{"formula": "gaseous NiHBr", "case": "name: bromohydridonickel", "xc": "ωB97X-D3(BJ)", "harmonic wavenumber (mode 1 of 3 in ascending order) [cm-1]": 281, "harmonic wavenumber (mode 2 of 3 in ascending order) [cm-1]": 333, "harmonic wavenumber (mode 3 of 3 in ascending order) [cm-1]": 1933}
{"formula": "aqueous oxidation of the Si-C bond of Si(OH)3-CH2SiH3 (a cluster model of SiC or SiCO) by peracetic acid", "case": "3 further explicit waters, etchant at 1 mol/L, multistep oxidation", "xc": "ωB97M-V/C-PCM//B3LYP-D4", "remark": "this method missed its lab check; the change with temperature is unreliable; probably too high, as this functional overestimates saddles with a long O-O bond", "log10 of the Eyring rate per bond in s⁻¹ (80 °C, 1 mol/L of etchant)": -13.3}
{"formula": "amorphous phase of In-Ga-Zn-O with 2:1:2 cation stoichiometry", "case": "O atom (bonded to 1 In and 3 Ga; 2.77 Å from the defect) at an O vacancy holding two H (charge +2; as one H on metal and a hydroxyl; the missing O was bonded to 2 In, 1 Ga and 1 Zn; nearest metals Zn at 1.9 Å, In at 2.2 Å, Ga at 2.4 Å, In at 2.6 Å and Zn at 3.2 Å)", "xc": "r²SCAN", "remark": "not checked against measurements; a learned potential made the glass; without the cell's charged background, about 0.2 eV higher per unit of positive charge; with the core hole its sign may differ", "initial-state O 1s binding-energy shift (relative to its element's mean in the defect-free film) [eV]": 0.42, "initial-state O 1s binding-energy shift (relative to the same atom without the defect) [eV]": 0.03}
{"formula": "the gas-phase protolysis TaI5 + HCOOH → Ta(HCOO)I4 + HI", "xc": "PBE0-D3(BJ) on a saddle from the learned potential OrbMol-v2", "remark": "not checked against measurements; DFT didn't confirm this saddle", "transition-state electronic energy relative to the separated reactants (singlet path) [kJ/mol]": -5.8}
{"formula": "NaCl-type SrO–BaO superlattice with (001) orientation", "case": "2 and 1 cation planes in turn, stress-free, space group I4/mmm, pseudocubic axes a ≤ b, single domain at 0 K and fixed strain", "xc": "DFT-LDA", "remark": "not checked against measurements", "permittivity between fields of ±1 MV/cm (normal to the layers)": 60.0, "polarization induced by 1 MV/cm (normal to the layers) [μC/cm²]": 5.22, "energy density stored at 1 MV/cm (normal to the layers) [J/cm³]": 2.31}
{"formula": "W(110)/a-Al2O3/W(110) stack with 6.2 extra O atoms per nm²", "case": "W atom (bonded to 2 O at 2.15 to 2.18 Å and 9 W at 2.63 to 3.14 Å; in the electrode's outer plane) in a stack", "xc": "LAK ΔSCF on r²SCAN geometries", "remark": "atoms' shifts narrowly missed their lab check; one small model of the interface; the stack has a lower, rebuilt form", "core-level W 4f7/2 binding energy (from the Fermi level, calibrated to one measured line) [eV]": 31.29, "core-level W 4f binding-energy shift (relative to the mean line inside the electrode) [eV]": 0.10}
{"formula": "dissociation of adsorbed CH2CH(CH)O into adsorbed CH2CH(C)O and H on Mo(321)", "xc": "r²SCAN+rVV10//rev-vdW-DF2", "remark": "the same calculation in rev-vdW-DF2 missed its lab check", "activation barrier from the adsorbed reactant [eV]": 0.29}
{"formula": "amorphous phase of In-Ga-Zn-O with 3:1:2 cation stoichiometry", "case": "O atom (bonded to 1 In and 2 Zn; 3.65 Å from the defect) at an O vacancy holding one H (charge +1; as H on metal; the missing O was bonded to 1 In, 1 Ga and 2 Zn; nearest metals Ga at 1.7 Å, In at 2.2 Å, Zn at 2.9 Å, Zn at 3.0 Å and Zn at 3.0 Å)", "xc": "LAK on r²SCAN geometries", "remark": "such values missed their lab check; a learned potential made the glass; includes a lasting rearrangement of the glass", "quadrupole coupling C_Q of ¹⁷O [MHz]": 2.23}
{"formula": "(2×1) Si(001) at zero adsorbate coverage", "case": "reaction SiH3Cl(g) → SiH2Cl* + H* (dissociative adsorption) at facing atoms of two dimer rows (bare Si and bare Si), 2.36 nm² cell", "xc": "HSE06-D3(BJ)//r²SCAN+rVV10", "remark": "not checked against measurements", "adsorption energy before reaction (negative if bound) [eV]": -0.60}
{"formula": "Ru (0001), bare", "case": "H2O adsorbed on a full inhibitor layer of butylamine (bound by BuNH2 → C4H10N* + ½ H2; 2.5 per nm²), 1.57 nm² cell", "xc": "r²SCAN+rVV10", "remark": "this method missed its lab check on layers' densities and losses", "molecular adsorption energy (negative if bound) [eV]": -0.66}
{"formula": "amorphous InGaZnO4", "case": "O atom (bonded to 1 In, 1 Ga and 2 Zn; to 2 In, 1 Ga and 1 Zn without the defect; 2.69 Å from the defect) at interstitial H (charge -1; as a hydroxyl; nearest metals Zn at 2.4 Å, Ga at 2.7 Å, In at 2.8 Å, In at 2.9 Å and Zn at 3.3 Å)", "xc": "HSE06 on r²SCAN geometries", "remark": "such values missed their lab check; a learned potential made the glass; metals trap two of the electrons, and in HSE06 such forms are almost never as stable as charge +1; includes a lasting rearrangement of the glass", "quadrupole coupling C_Q of ¹⁷O [MHz]": -3.13}
{"formula": "the reaction cyclo[CCH2CH2CHCH(O)CH2CH2CH]* + O* → cyclo[CCCH2CH2CH(O)CHCH2CH2]* + OH* on Ir(211)", "xc": "r²SCAN+rVV10//rev-vdW-DF2", "remark": "the same calculation in rev-vdW-DF2 missed its lab check", "activation barrier from the separately adsorbed reactants [eV]": 1.80}
{"formula": "tetragonal (P42/nmc) HfO2 with La on 6.25% of the cation sites and Mo on 3.12% of the cation sites", "case": "stress-free, one quasi-random Hf29La2MoO64 cell", "xc": "r²SCAN+rVV10", "remark": "not checked against measurements; the tetragonal cell is distorted, and is tetragonal only on average", "calculated band gap (counting any defect levels) [eV]": 2.41}
{"formula": "dissociation of adsorbed AlH(N(CH3)3) into adsorbed AlH and adsorbed N(CH3)3 on Al-terminated RuAl(100)", "xc": "r²SCAN+rVV10//rev-vdW-DF2", "remark": "this method puts whole depositions too far uphill", "reaction energy (each species adsorbed separately) [eV]": -0.23}
{"formula": "gas-phase reaction CaEt2 → CaHEt + C2H4", "xc": "ωB97M(2)//PBE0-D3(BJ)", "remark": "not checked against measurements; the saddle lies below the separated products", "activation enthalpy at 298 K (one step) [kJ/mol]": 77.1}
{"formula": "gas-phase dissociation Pd(allyl)H⁻ → PdH⁻ + allyl", "xc": "ωB97M-V//ωB97X-D3(BJ)", "remark": "not checked against measurements", "dissociation energy at 0 K [eV]": 1.87}